r2SCAN+rVV10 run on amorphous HfO2 with 6.7 OH/nm², reaction [C2H2N3]* + HfCp(NMe2)3 → NMe2* + [C2H2N3]Hf(C5H5)(NMe2)2* (HfCp(NMe2)3 = (cyclopentadienyl)tris(dimethylamido)hafnium) at a full inhibitor layer of 1,2,4-triazole (bound by triazole + OH* → C2H2N3* + H2O; 4.2 per nm²), less one molecule per cell,, supercell area of 1.19 nm² (remark: an unconfirmed saddle; one patch of a glass that a learned potential made) finished: reacting Hf-N distance at the transition state (shortest of 4) = 2.26 Å, reacting Hf-N distance at the transition state (longest of 4) = 3.84 Å
r2SCAN+rVV10 run on pristine Ru(10-10), reaction Hf(NMe2)4 → Hf(NMe2)3* + NMe2* (Hf(NMe2)4 = tetrakis(dimethylamido)hafnium) at a full inhibitor layer of (dimethylamino)trimethylsilane (bound by SiMe3(NMe2) → SiC5H14N* + ½ H2; 2.2 per nm²), supercell area of 0.92 nm² (remark: an unconfirmed saddle; r2SCAN+rVV10's magnetism here may be an artefact; the inhibitors move aside, over an unknown barrier) finished: reacting Hf-N distance at the transition state = 3.70 Å, reacting N-Ru distance at the transition state = 2.57 Å
r2SCAN+rVV10 run on W(110), with half a layer of O in threefold hollows (2×1), reaction [C2H6N]* + HfCl4 → Cl* + [C2H6N]HfCl3* at a full inhibitor layer of (dimethylamino)trimethylsilane (bound by SiMe3(NMe2) → SiC3H9* + C2H6N*; 1.2 per nm²), 1.70 nm² cell (remark: an unconfirmed saddle; other bonds change too) finished: reacting Hf-N distance at the transition state = 3.20 Å, reacting Hf-Cl distance at the transition state = 2.36 Å, reacting Cl-W distance at the transition state = 3.83 Å
r2SCAN+rVV10 run on pristine Cu(100), reaction Hf(NMe2)4 → Hf(NMe2)3* + NMe2* (Hf(NMe2)4 = tetrakis(dimethylamido)hafnium) at a full inhibitor layer of aniline (bound by aniline → C6H6N* + ½ H2; 3.9 per nm²), supercell area of 1.01 nm² (remark: an unconfirmed saddle; the inhibitors move aside, over an unknown barrier) finished: reacting Hf-N distance at the transition state = 3.04 Å, reacting N-Cu distance at the transition state = 2.13 Å